DFT results

1. Ge₄Ni₃ in #166, at the lattice parameters of Ir₃Ge₄: PBEsol+DMFT long-time d-shell moment in the paramagnet (maximum over sites) 0.061 μ_B, largest equal-time local magnetic moment of any d shell 1.007 μ_B, quasiparticle mass renormalization 1.233
2. Ba4BiI5 in Immm: GW (G0W0 from r2SCAN) (remark: doubtful: the differences between the cells may be largely numerical noise or rounding) calculated bandgap 2.46 eV
3. Sc2RuAu in P42/mmc: GGA-PBEsol (remark: doubtful) energy difference ΔE with respect to the Fm3̄m ordered configuration -39.00 meV/atom
4. Au₃Zr in #59, biaxial ε∥ = +1.5%, (010) plane: GGA-PBEsol electronic density of states near the Fermi level (within about 0.2 eV) 0.505 states/eV per atom, E_strained − E_unstrained 5.128 meV/atom, average of the two in-plane principal stresses (tension taken as positive) 3.154 GPa
5. LiBa2CuP2 in P-6m2: N12 atomic volume 23.2 Å³/atom
6. Ga₂Sb₂Se₃Te₃ in #160: rev-vdW-DF2 ρ 6.147 g/cm^3, average nearest-neighbor distance 2.825 Å, lattice parameter a 4.031 Å, c lattice constant 57.74 Å, average distance from the Ga site to its 6 nearest neighbors 2.765 Å
7. Ni4CoCu3O8 in R-3m: GGA-PBEsol electronic density of states near the Fermi level (within about 0.4 eV) 1.003 states/eV per atom, spin polarisation near the Fermi level -3.31 %, largest local spin magnetic moment μ_spin 0.117 μ_B
8. Hf₂S₂Se₄W in #156: rev-vdW-DF2 atomic volume 22.3 Å³/atom
9. CrSn₂ in #180, biaxial ε∥ = +0.75%, (0001) plane: HSE calculated bandgap 0.00 eV
10. Bi₂Hf₄InZr₂ in #38: HISS calculated bandgap 0.00 eV
11. Ag₂Fe₆PdPt in #99: EAM (force field) (remark: doubtful: it relaxed to a cell whose proportions differ from the given one's by over 8%; without LO-TO splitting) maximum zone-center phonon frequency (no LO-TO splitting) 275 1/cm
12. NiAs-type NbS in P63/mmc: HSE12s calculated bandgap 0.00 eV
13. Sn2ZnBi2 in I4/mmm: GGA-PBEsol frequency of the lowest Γ-point optical mode (negative values denote imaginary frequencies) -67.88 1/cm
14. CuFe₂InTe₄ in #121: PBEsol+DMFT calculated bandgap 0.00 eV
15. CoInPt₆ in #123: OFR2 (remark: not the ground state) atomic volume 15.1 Å³/atom
16. Mg5Y3 in I4/mmm, on the lattice of Mg5Sc3: r²SCAN electronic density of states near the Fermi level (within about 0.2 eV) 0.659 states/eV per atom